| Formula | Symmetry | System | Theory | Remark | Magnetic moment [μB per atom] |
|---|---|---|---|---|---|
| (001)-oriented NaCl-type neptunium arsenide surface | - | film 8.6 angstroms in thickness | r2SCAN | - | 2.0 |
| (112̄0)-oriented Mn₂YSi surface | #160 | film 11.5 angstroms in thickness | PBEsol | - | 0.3 |
| (101̄0)-oriented Ni₃CoFe₂ surface | #164 | film 8.5 angstroms in thickness | r2SCAN | - | 1.6 |
| CrIrGa2 | Fm-3m | (110) surface, 6.4 Å film | r2SCAN | - | 0.9 |
| (110)-oriented TbBa₂SbO₆ surface | #225 | film 6.0 angstroms in thickness | HSE06 | - | 0.6 |
| (110)-oriented RuCr₃ surface | #123 | film 8.0 angstroms in thickness | PBEsol | doubtful | 0.2 |
| MnIr₂Te₆ | #12 | - | PBEsol | - | 0.2 |
| Co2Pt2Cu | Imm2 | (010) surface, 3.6 Å film | HISS | - | 1.0 |